Computed values

Calculations on cubic ZrMoV4 (F-43m, No. 216) with mBEEF yield a density of states N(E) averaged over approximately E_F ± 0.2 eV of 1.381 states/eV per atom.
Calculations on cubic ZrTaNb2 (Fm-3m, No. 225) with MACE-MPA-0 (machine-learned potential) yield a bulk elastic modulus of 121 GPa.
With r2SCAN-L, we obtain for B2 NiMn (Pm-3m) (+1.6% uniaxial strain along [110], other dimensions held) a magnetization M of 2.3 μ_B/atom.
Calculations on cubic V2MoRu (Fm-3m, No. 225) with RPA@r2SCAN yield a ΔH_f of -0.3 eV per atom.
With r²SCAN, we obtain for monoclinic Ca5MgS6 (C2/m, No. 12) a m_h* (harmonic average over directions) of 0.530 m₀.
With DD-r2SCANH, we obtain for rhombohedral NaRb2TlF6 (R-3, No. 148) (under biaxial strain of -2.25% in the (0001) plane, other dimensions fixed) a calculated E_g of 9.0 eV.
Calculations on tetragonal Ir3ZnGa2 (P4/mmm, No. 123) with PET-OMat-S (machine-learned potential) yield a mean atomic volume of 14 Å³ per atom.
Calculations on SrPd (R-3m) (on the lattice of SrCu) with HSE06 yield a lowest optical phonon frequency at Γ (imaginary shown as negative) of 72.22 cm^-1.
Calculations on monoclinic ordered AgInZrTe0.5Se2.5 (Pm, No. 6) with PBEsol yield a transverse wave speed c_T in a polycrystalline solid of 1.702 km s⁻¹ and a Θ_D (elastic) of 193.1 K.
Calculations on cubic W2ZnS4 (Fd-3m, No. 227) with PET-MAD-S 1.6 (machine-learned potential) yield a longitudinal wave velocity of the polycrystalline aggregate of 4.767 km s⁻¹, a transverse wave speed c_T in a polycrystalline solid of 2.013 km s⁻¹ and a Θ_D (elastic) of 259.6 K.
With LDA, we obtain for orthorhombic Ta2V3 (Fmmm, No. 69) (remark: doubtful: it includes the strain energy of another functional's geometry) a ΔH_f of 0.1 eV per atom.
With MACE-MPA-0 (machine-learned potential), we obtain for orthorhombic Sr2Na2AsPO8 (Amm2, No. 38) (remark: without LO-TO splitting) a maximum zone-center phonon frequency (no LO-TO splitting) of 1010 cm^-1.